Computed values

Task: estimate the HSE06 hybrid DFT result for a (110) slab of Ca2MgPAs (Cmc2_1, orthorhombic) (12.2 Å thick film).
Answer: conduction band minimum below the vacuum level 2.0 eV

Task: estimate the GGA-PBEsol result for cadmium replacing gallium in LaRu2Ga2B (P4/mmm, tetragonal) (sublattice concentration 1/8).
Answer: DOS within ~0.4 eV of EF 0.382 states/eV per atom

Q: What does HSE06 hybrid DFT give for gallium replacing zinc (site 3 of 4) in MgZn2O3 (Amm2, orthorhombic) (sublattice concentration 1/8) (remark: doubtful: it includes the strain energy of another functional's geometry)?
A: The substitution energy is 0.7 eV.

Q: What does HSE06 hybrid DFT give for a (110) film of Ir4Co5 (about 11 Å thick ({100} on the underlying cubic axes))?
A: The net spin moment is 1.3 μB per atom.

Task: estimate the HSE06 hybrid DFT result for a neutral palladium vacancy defect in SrMgPdSi2 (I-4m2, tetragonal) (25-atom supercell, referenced to the pure elements) (remark: doubtful: it includes the strain energy of another functional's geometry).
Answer: energy of formation 2.4 eV

Q: What does PET-OMat-S (machine-learned potential) give for silver replacing titanium in ZrTiCu (P4/nmm, tetragonal) (sublattice concentration 1/8)?
A: The substitution energy is 1.0 eV.

Q: What does PBE0 give for Cl substituting for F (next to 1 Hf and 1 Li) in Li2CaHfF8 (I-4) (1 in 32)?
A: The calculated largest gap near EF is 8.180 eV and the calculated energy separation between the highest filled and lowest empty states is 8.180 eV.

Q: What does BEEF-vdW give for zirconium replacing niobium (site 3 of 3) in 4Ha-niobium diselenide (sublattice concentration 1/12) (remark: doubtful: it includes the strain energy of another functional's geometry)?
A: The substitution energy is -0.7 eV.

Task: estimate the vdW-DF-cx result for SrNiCuGa (R3m, rhombohedral).
Answer: DOS within ~0.4 eV of EF 0.557 states/eV per atom

Q: What does r2SCAN+rVV10 give for PtCu2Ni4 (P-1, triclinic)?
A: The net spin moment is 0.4 μB per atom.

Q: What does DFT-LDA give for a neutral O interstitial in CrZnSF5 (P1) (32-atom cell, from the pure elements) (remark: doubtful: it includes the strain energy of another functional's geometry)?
A: The energy of formation is -2.3 eV.

Q: What does N12 give for Hf substituting for Sr in SrCa2Cu2 (P4/mbm) (1 in 6)?
A: The DOS within ~0.4 eV of EF is 0.742 states/eV per atom.

Task: estimate the GGA-PBEsol result for a (11-20) slab of SrAuAs (P6_3/mmc, hexagonal) (8.9 Å thick film).
Answer: specific surface energy 0.9 J m-2

Task: estimate the GGA-PBEsol result for the (11-20) surface of HgZn2S2Se (R3m) (9.8 Å film).
Answer: conduction band minimum below the vacuum level 4.3 eV

Task: estimate the r2SCAN meta-GGA result for Cu substituting for Ni (site 2 of 4) in Sc3Ni7P4 (C2/m) (1 in 14).
Answer: substitution energy 0.5 eV

Q: What does r2SCAN meta-GGA give for an ultrathin sheet of ordered HfTaS2Te0.5Se1.5 (remark: doubtful)?
A: The work function Φ is 5.0 eV.

Task: estimate the GGA-PBEsol result for NbVIr2 (P4/mmm).
Answer: DOS within ~0.4 eV of EF 0.984 states/eV per atom and mixing enthalpy with respect to P4/mmm NbIr and P4/mmm VIr 12.74 meV atom⁻¹

Q: What does AM05 give for a neutral Mg vacancy (next to 12 Mg) in Mg14NbGa (P-6m2) (32-atom cell, from the pure elements) (remark: doubtful: it includes the strain energy of another functional's geometry)?
A: The energy of formation is 0.8 eV.

Q: What does SevenNet-0+D3(BJ) (machine-learned potential) give for Ba4SnGe3O12 (P1)?
A: The enthalpy of formation is -2.3 eV/atom.

Task: estimate the GGA-PBEsol result for an ultrathin sheet of Ta2Te3 (C2/m, monoclinic) (2 layers thick).
Answer: work function Φ 4.5 eV

Task: estimate the HSE06 hybrid DFT result for the (10-11) surface of Ti2V2W3 (R-3m) (11.2 Å film).
Answer: work function Φ 3.6 eV

Task: estimate the r2SCAN meta-GGA result for a neutral interstitial oxygen atom in Al3BN2P2 (P3m1, trigonal) (supercell of 32 atoms).
Answer: maximum host-atom displacement Δr_max 0.206 Å

Task: estimate the HSE06 hybrid DFT result for a (110)-cut slab of LaSc2Al3 (ca. 12 Å thick, in the ordered crystal's own setting, outermost Al sites occupied by In).
Answer: calculated bandgap 0.0 eV

Task: estimate the r2SCAN meta-GGA result for In substituting for Pb (site 1 of 4) in Pb7S5Se2 (C2/m) (1 in 21).
Answer: lattice constant a 7.386 Å, cell parameter along the b axis 4.268 Å, cell length c 24.26 Å, average of the 6 shortest interatomic distances from the doping site 2.764 Å and relative change in mean atomic volume -0.944 %